Relaxed structures from a DFT study of interstitial Li at the C core of the 90° Shockley partial in SiC (F-43m)

They can include metastable forms and reference structures, such as a clean host or a free molecule. Learned potentials proposed many of the starting structures, and made any amorphous part.

The defect in the dipole's cell (C288LiSi288, charge -3), relaxed in r2SCAN:
577
Lattice="15.0888 -15.1411 0.0158 16.9147 15.1411 -0.0209 0 0 12.3218" pbc="T T T"
C 15.716 -12.93 0.02
Si 17.463 -12.287 0.018
C 12.053 -10.424 0.022
C 17.395 -10.402 0.011
Si 13.834 -9.782 0.017
C 8.441 -7.886 0.022
C 13.816 -7.888 0.011
Si 15.599 -7.254 0.007
Si 10.237 -7.244 0.008
C 15.63 -5.369 0.003
Si 22.663 -4.8 0.009
Si 6.603 -4.701 0.015
Si 12.085 -4.715 0.003
C 22.675 -2.952 0.004
C 27.837 -2.896 0.012
C 6.53 -2.806 0.011
Si 2.883 -2.199 0.018
C 2.634 -0.311 0.039
C 14.285 -0.315 -0.003
Si 0.829 0.318 0.014
Si 6.061 0.359 0.02
C 27.255 2.145 0.036
Si 23.541 2.735 0.041
Si 29.041 2.815 0.014
Si 12.828 2.9 -0.005
C 18.156 4.732 -0.005
C 23.552 4.672 0.024
C 12.867 4.769 -0.001
Si 19.953 5.346 0
Si 25.349 5.329 0.006
Si 14.632 5.38 -0.004
C 9.339 7.248 -0.011
C 19.969 7.249 0.001
C 14.636 7.26 0
Si 11.101 7.872 0.01
Si 16.402 7.889 -0.002
Si 21.758 7.881 0.008
C 11.073 9.736 0.033
C 16.366 9.776 -0.003
C 21.734 9.786 0
Si 12.819 10.381 0.004
Si 18.131 10.406 -0.004
C 18.039 12.296 -0.008
Si 14.474 12.907 -0.011
Si 24.404 -2.277 0.107
Si 10.915 0.495 0.136
C 24.402 -0.485 0.25
Li 25.697 0.747 0.904
Si 8.822 0.502 1.166
C 20.034 -10.367 1.531
C 16.483 -7.889 1.547
C 21.775 -7.879 1.532
Si 18.251 -7.252 1.541
Si 23.547 -7.279 1.541
C 12.958 -5.354 1.549
C 18.27 -5.377 1.539
C 23.538 -5.433 1.544
Si 20.04 -4.761 1.538
Si 9.366 -4.666 1.513
Si 14.761 -4.728 1.543
C 20.101 -2.887 1.534
C 14.864 -2.84 1.543
C 9.406 -2.739 1.451
Si 21.865 -2.296 1.539
Si 11.334 -2.153 1.523
Si 16.676 -2.204 1.533
C 22 -0.413 1.525
C 27.028 -0.449 1.53
C 16.918 -0.32 1.518
Si 18.742 0.303 1.484
Si 30.209 0.302 1.546
C 3.268 2.227 1.54
C 13.648 2.223 1.535
C 18.957 2.194 1.52
C 8.453 2.319 1.466
Si 15.427 2.849 1.532
Si 20.793 2.787 1.521
Si 4.989 2.905 1.52
Si 10.206 2.949 1.521
C 15.497 4.74 1.535
C 20.849 4.7 1.536
C 10.222 4.799 1.532
Si 6.701 5.407 1.505
Si 11.992 5.389 1.537
Si 17.278 5.366 1.535
C 22.668 7.244 1.55
C 11.988 7.255 1.546
C 17.293 7.26 1.538
Si 13.748 7.883 1.54
Si 19.074 7.887 1.539
C 13.713 9.759 1.543
C 19.045 9.786 1.538
Si 15.463 10.4 1.539
Si 20.825 10.426 1.538
C 15.379 12.284 1.535
Si 17.118 12.929 1.533
C 16.923 14.82 1.532
C 13.062 -12.941 1.567
Si 14.82 -12.299 1.562
C 14.741 -10.409 1.557
Si 11.146 -9.791 1.564
Si 16.505 -9.772 1.552
C 11.13 -7.883 1.553
Si 7.542 -7.236 1.562
Si 12.927 -7.249 1.553
C 7.549 -5.303 1.551
Si 25.282 -4.774 1.598
C 3.832 -2.816 1.562
Si 26.978 -2.237 1.577
Si 5.617 -2.148 1.573
C 5.348 -0.258 1.617
C 11.755 -0.299 1.587
Si 3.495 0.341 1.571
Si 13.5 0.329 1.555
C 24.387 2.096 1.645
Si 26.329 2.806 1.616
C 26.254 4.697 1.557
Si 22.656 5.316 1.563
C 25.244 -2.909 1.658
Si 23.74 0.166 1.79
C 9.096 -0.28 2.892
Si 8.602 -2.11 3.023
Si 21.259 0.258 3.041
Si 27.593 0.272 3.04
Si 7.585 2.95 3.014
C 7.584 4.804 3.039
C 15.725 -12.928 3.103
Si 17.472 -12.286 3.101
C 12.066 -10.411 3.103
C 17.399 -10.403 3.091
Si 13.843 -9.775 3.097
Si 19.152 -9.758 3.082
C 8.44 -7.883 3.103
C 13.822 -7.885 3.091
C 19.128 -7.888 3.08
Si 15.602 -7.252 3.087
Si 20.891 -7.27 3.074
Si 10.236 -7.23 3.091
C 15.632 -5.367 3.083
C 20.893 -5.417 3.076
C 10.253 -5.307 3.075
Si 22.66 -4.839 3.078
Si 12.074 -4.705 3.088
Si 17.414 -4.733 3.079
Si 6.655 -4.643 3.097
C 22.659 -3.019 3.072
C 17.507 -2.852 3.077
C 27.861 -2.903 3.111
C 12.155 -2.808 3.095
C 6.648 -2.675 3.096
Si 2.877 -2.201 3.097
Si 14.014 -2.191 3.087
Si 19.289 -2.227 3.073
C 2.644 -0.308 3.097
C 14.288 -0.311 3.106
C 19.481 -0.34 3.067
C 29.431 -0.323 3.113
Si 0.846 0.32 3.09
Si 10.871 0.349 3.087
Si 16.089 0.32 3.078
C 21.648 2.147 3.089
C 11.018 2.241 3.056
C 16.282 2.212 3.07
C 27.295 2.187 3.111
C 5.829 2.351 3.071
Si 18.083 2.837 3.064
Si 29.065 2.832 3.092
Si 12.794 2.857 3.07
C 12.849 4.742 3.075
C 18.16 4.735 3.071
C 23.549 4.669 3.124
Si 25.347 5.334 3.103
Si 9.347 5.406 3.067
Si 14.623 5.367 3.075
Si 19.958 5.351 3.075
C 14.63 7.25 3.078
C 9.339 7.26 3.073
C 19.978 7.261 3.077
Si 11.105 7.87 3.086
Si 16.399 7.883 3.077
Si 21.772 7.897 3.084
C 11.084 9.728 3.104
C 16.364 9.772 3.078
C 21.765 9.824 3.078
Si 12.83 10.376 3.091
Si 18.128 10.405 3.078
C 18.036 12.295 3.074
Si 14.482 12.926 3.081
Si 24.343 -2.325 3.229
Si 6.025 0.5 3.219
Si 23.536 2.733 3.176
C 23.811 -0.511 3.702
Si 8.117 0.509 4.251
C 22.275 -0.506 4.396
C 8.443 2.322 4.548
Si 14.827 -12.294 4.648
C 14.744 -10.405 4.639
C 20.033 -10.363 4.631
Si 11.152 -9.779 4.641
Si 16.508 -9.769 4.632
C 11.137 -7.875 4.63
C 16.486 -7.886 4.627
C 21.777 -7.878 4.615
Si 18.253 -7.25 4.621
Si 23.547 -7.276 4.628
Si 7.542 -7.234 4.643
Si 12.93 -7.247 4.628
C 12.962 -5.355 4.623
C 18.275 -5.376 4.619
C 23.541 -5.424 4.631
C 7.548 -5.304 4.637
Si 20.048 -4.763 4.614
Si 9.363 -4.667 4.625
Si 14.762 -4.728 4.624
C 20.117 -2.894 4.61
C 3.816 -2.834 4.631
C 14.867 -2.844 4.621
C 9.4 -2.739 4.621
Si 21.889 -2.33 4.595
Si 26.969 -2.262 4.625
Si 16.673 -2.203 4.615
Si 5.583 -2.149 4.633
C 26.78 -0.37 4.564
C 16.906 -0.319 4.62
Si 13.433 0.341 4.64
Si 18.696 0.316 4.603
Si 30.236 0.315 4.632
C 3.263 2.228 4.631
C 13.636 2.225 4.614
C 18.939 2.207 4.609
Si 15.424 2.847 4.61
Si 20.766 2.818 4.609
Si 4.986 2.911 4.624
Si 10.201 2.903 4.594
C 15.494 4.739 4.614
C 20.838 4.72 4.62
C 26.282 4.714 4.633
C 10.218 4.771 4.602
Si 22.646 5.333 4.642
Si 6.702 5.404 4.591
Si 11.987 5.378 4.616
Si 17.277 5.364 4.612
C 11.985 7.247 4.624
C 17.291 7.257 4.617
C 22.664 7.254 4.629
Si 13.75 7.873 4.621
Si 19.072 7.882 4.618
C 13.719 9.744 4.625
C 19.042 9.778 4.617
Si 15.467 10.396 4.621
Si 20.82 10.417 4.617
C 15.387 12.282 4.62
Si 17.127 12.929 4.62
C 16.952 14.823 4.626
C 13.07 -12.931 4.657
Si 25.297 -4.808 4.663
C 25.275 -2.958 4.708
Si 11.291 -2.154 4.652
C 5.176 -0.285 4.687
C 11.57 -0.268 4.691
Si 3.434 0.333 4.657
C 24.569 2.138 4.725
Si 26.355 2.807 4.655
Si 25.005 0.252 4.899
C 7.833 -0.284 5.961
Si 21.477 0.258 6.016
Si 19.312 -2.218 6.139
Si 8.327 -2.14 6.097
C 19.601 -0.337 6.087
Si 16.073 0.325 6.148
Si 27.575 0.261 6.108
C 21.682 2.158 6.121
C 5.88 2.256 6.148
Si 18.074 2.843 6.147
Si 7.595 2.935 6.102
C 7.582 4.791 6.125
Si 9.349 5.39 6.141
C 9.34 7.244 6.148
C 15.727 -12.926 6.19
Si 17.47 -12.282 6.183
C 12.057 -10.415 6.183
C 17.4 -10.396 6.174
Si 13.837 -9.776 6.178
Si 19.151 -9.739 6.164
C 8.44 -7.884 6.183
C 13.819 -7.884 6.172
C 19.134 -7.869 6.161
Si 15.602 -7.251 6.168
Si 20.903 -7.25 6.156
Si 10.236 -7.243 6.17
C 15.633 -5.366 6.164
C 20.919 -5.381 6.157
C 10.266 -5.332 6.155
Si 22.693 -4.784 6.169
Si 6.604 -4.699 6.176
Si 12.084 -4.715 6.164
Si 17.417 -4.731 6.158
C 22.744 -2.904 6.164
C 27.848 -2.912 6.171
C 6.531 -2.805 6.172
C 12.185 -2.827 6.16
C 17.517 -2.845 6.153
Si 2.887 -2.2 6.184
Si 14.019 -2.199 6.16
C 2.646 -0.311 6.212
C 14.278 -0.313 6.161
C 29.382 -0.338 6.156
Si 0.849 0.321 6.193
Si 6.064 0.36 6.181
C 16.273 2.215 6.153
C 27.279 2.159 6.187
C 11.073 2.344 6.15
Si 23.541 2.751 6.206
Si 29.054 2.83 6.175
Si 12.827 2.9 6.155
C 18.153 4.737 6.156
C 23.548 4.68 6.182
C 12.867 4.77 6.158
Si 25.349 5.329 6.173
Si 14.632 5.378 6.157
Si 19.949 5.352 6.16
C 14.637 7.258 6.162
C 19.968 7.253 6.162
Si 11.104 7.859 6.167
Si 16.403 7.886 6.16
Si 21.758 7.883 6.167
C 11.079 9.721 6.19
C 16.368 9.773 6.161
C 21.734 9.787 6.16
Si 12.827 10.362 6.161
Si 18.133 10.404 6.16
C 18.044 12.294 6.16
Si 14.476 12.908 6.155
Si 24.516 -2.32 6.3
Si 10.915 0.495 6.297
C 25.047 -0.5 6.723
Si 8.822 0.502 7.327
C 26.583 -0.492 7.493
C 9.406 -2.739 7.613
C 22.131 -0.383 7.597
Si 18.737 0.312 7.645
C 8.453 2.318 7.627
C 13.063 -12.937 7.728
Si 14.822 -12.296 7.725
C 14.74 -10.407 7.718
C 20.034 -10.367 7.692
Si 11.128 -9.807 7.721
Si 16.506 -9.769 7.713
C 11.125 -7.891 7.713
C 16.486 -7.886 7.707
C 21.773 -7.883 7.693
Si 12.923 -7.254 7.713
Si 23.544 -7.293 7.702
Si 7.543 -7.236 7.724
Si 18.254 -7.247 7.702
C 12.957 -5.357 7.709
C 18.279 -5.37 7.698
C 23.536 -5.449 7.705
C 7.548 -5.303 7.713
Si 20.052 -4.75 7.697
Si 9.365 -4.666 7.675
Si 14.76 -4.728 7.703
C 20.129 -2.871 7.684
C 3.836 -2.817 7.725
C 14.863 -2.839 7.703
Si 21.902 -2.272 7.687
Si 26.956 -2.327 7.715
Si 11.332 -2.153 7.685
Si 16.676 -2.202 7.693
Si 5.62 -2.149 7.736
C 11.754 -0.299 7.75
C 16.917 -0.317 7.678
Si 3.506 0.342 7.736
Si 13.497 0.33 7.718
Si 30.184 0.308 7.697
C 3.272 2.228 7.704
C 13.646 2.224 7.697
C 18.954 2.201 7.679
Si 26.266 2.719 7.722
Si 20.787 2.8 7.681
Si 4.991 2.905 7.682
Si 10.206 2.947 7.683
Si 15.426 2.851 7.695
C 15.496 4.741 7.698
C 20.846 4.708 7.697
C 26.243 4.661 7.708
C 10.222 4.797 7.693
Si 22.652 5.325 7.723
Si 6.7 5.404 7.666
Si 11.992 5.386 7.698
Si 17.277 5.366 7.698
C 11.987 7.25 7.708
C 22.666 7.249 7.709
C 17.293 7.259 7.7
Si 13.748 7.878 7.704
Si 19.074 7.886 7.702
C 13.712 9.754 7.708
C 19.047 9.783 7.701
Si 15.464 10.395 7.701
Si 20.827 10.425 7.701
C 15.375 12.28 7.697
Si 17.116 12.927 7.696
C 16.906 14.82 7.696
Si 25.286 -4.837 7.768
C 25.255 -3 7.843
C 5.356 -0.259 7.781
C 24.375 2.105 7.793
Si 23.884 0.227 7.956
C 9.095 -0.28 9.054
Si 21.314 0.258 9.14
Si 19.15 -9.759 9.243
C 19.125 -7.89 9.241
Si 15.599 -7.255 9.246
Si 20.888 -7.273 9.235
C 15.632 -5.369 9.242
C 20.889 -5.42 9.235
C 10.253 -5.309 9.235
Si 22.656 -4.849 9.237
Si 12.074 -4.707 9.248
Si 17.415 -4.732 9.237
C 22.656 -3.031 9.219
C 17.514 -2.85 9.23
Si 14.015 -2.191 9.247
Si 19.3 -2.223 9.222
Si 8.602 -2.111 9.185
C 19.52 -0.336 9.198
C 29.29 -0.338 9.194
Si 0.846 0.321 9.241
Si 10.87 0.348 9.25
Si 16.092 0.32 9.239
Si 27.396 0.257 9.163
C 21.65 2.15 9.239
C 11.017 2.241 9.218
C 16.283 2.213 9.232
C 27.246 2.158 9.239
C 5.83 2.35 9.233
Si 18.085 2.838 9.227
Si 29.033 2.814 9.236
Si 7.585 2.947 9.176
Si 12.794 2.857 9.233
C 12.848 4.741 9.239
C 18.161 4.734 9.234
C 7.583 4.801 9.2
Si 9.346 5.401 9.229
Si 14.622 5.366 9.238
Si 19.958 5.35 9.239
C 14.629 7.25 9.242
C 9.337 7.253 9.235
C 19.979 7.26 9.241
Si 16.399 7.881 9.24
Si 21.772 7.897 9.247
C 16.363 9.769 9.24
C 21.765 9.823 9.24
Si 18.128 10.402 9.239
C 18.036 12.292 9.233
Si 14.459 12.915 9.23
C 15.724 -12.928 9.263
Si 17.471 -12.286 9.262
C 12.049 -10.427 9.26
C 17.397 -10.404 9.252
Si 13.831 -9.784 9.256
C 8.44 -7.89 9.262
C 13.817 -7.892 9.251
Si 10.234 -7.235 9.251
Si 6.655 -4.644 9.259
C 27.836 -2.895 9.27
C 12.155 -2.809 9.256
C 6.649 -2.676 9.258
Si 2.877 -2.202 9.256
C 2.645 -0.309 9.254
C 14.29 -0.311 9.267
Si 23.524 2.753 9.324
C 23.543 4.679 9.28
Si 25.348 5.32 9.253
Si 11.105 7.856 9.255
C 11.082 9.707 9.279
Si 12.819 10.368 9.254
Si 24.336 -2.348 9.378
Si 6.028 0.5 9.382
C 23.818 -0.521 9.732
Si 8.117 0.509 10.414
C 22.271 -0.527 10.499
Si 21.878 -2.346 10.745
Si 30.191 0.307 10.735
C 8.443 2.322 10.711
C 16.923 14.822 10.748
C 13.044 -12.941 10.798
Si 14.812 -12.302 10.801
C 14.735 -10.413 10.797
C 20.031 -10.365 10.792
Si 11.144 -9.788 10.801
Si 16.502 -9.774 10.792
C 11.135 -7.881 10.791
C 16.48 -7.891 10.787
C 21.772 -7.883 10.776
Si 12.927 -7.251 10.789
Si 18.248 -7.255 10.782
Si 23.542 -7.28 10.789
Si 7.543 -7.238 10.802
C 12.961 -5.358 10.784
C 18.269 -5.38 10.778
C 23.528 -5.431 10.793
C 7.549 -5.307 10.798
Si 20.04 -4.769 10.773
Si 25.281 -4.806 10.831
Si 9.363 -4.669 10.785
Si 14.762 -4.73 10.784
C 20.105 -2.899 10.762
C 3.815 -2.835 10.791
C 14.871 -2.845 10.78
C 9.4 -2.74 10.782
Si 26.928 -2.258 10.807
Si 5.583 -2.15 10.794
Si 11.292 -2.155 10.813
Si 16.679 -2.204 10.772
C 26.718 -0.372 10.752
C 5.175 -0.285 10.847
C 16.923 -0.32 10.772
Si 3.433 0.332 10.814
Si 13.435 0.34 10.801
Si 18.725 0.309 10.753
C 3.261 2.226 10.79
C 13.637 2.225 10.776
C 18.946 2.201 10.769
Si 15.425 2.847 10.772
Si 20.774 2.804 10.772
Si 26.33 2.789 10.806
Si 4.984 2.909 10.784
Si 10.201 2.903 10.757
C 15.495 4.738 10.776
C 20.842 4.711 10.783
C 26.277 4.701 10.792
C 10.218 4.771 10.765
Si 22.647 5.331 10.805
Si 6.7 5.401 10.752
Si 11.987 5.377 10.781
Si 17.278 5.362 10.775
C 11.985 7.245 10.792
C 17.292 7.256 10.779
C 22.665 7.253 10.792
Si 13.747 7.876 10.784
Si 19.073 7.881 10.781
C 13.713 9.75 10.788
C 19.041 9.777 10.778
Si 15.463 10.397 10.778
Si 20.82 10.416 10.779
C 15.377 12.283 10.769
Si 17.118 12.928 10.769
C 25.238 -2.958 10.873
C 11.572 -0.269 10.852
C 24.547 2.141 10.86
Si 24.868 0.227 11.008
C 7.831 -0.285 12.123
C 19.608 -0.347 12.246
Si 21.52 0.227 12.184
Si 19.146 -9.745 12.324
C 19.126 -7.878 12.322
Si 20.893 -7.26 12.317
C 20.897 -5.401 12.319
C 10.267 -5.333 12.315
Si 17.414 -4.734 12.319
C 12.187 -2.827 12.321
C 17.514 -2.849 12.313
Si 14.022 -2.2 12.319
Si 19.309 -2.222 12.299
Si 8.327 -2.141 12.258
C 29.446 -0.343 12.281
Si 27.656 0.206 12.296
Si 16.084 0.322 12.304
C 21.692 2.138 12.287
C 16.277 2.212 12.312
C 5.88 2.256 12.309
C 11.074 2.345 12.311
Si 18.079 2.836 12.308
Si 7.594 2.935 12.263
C 7.582 4.792 12.286
Si 9.348 5.394 12.304
